Simulation summary

- ordered Cd₀.₆Mg₀.₄Te (space group R3m, #160), under biaxial strain of +2.4% in the (0001) plane: LAK directionally averaged hole effective mass (harmonic mean) 0.390 m_0
- Cu₂TiSe₂Te (space group Imm2, #44): r²SCAN (remark: doubtful) directionally averaged hole effective mass (harmonic mean) 0.660 m_0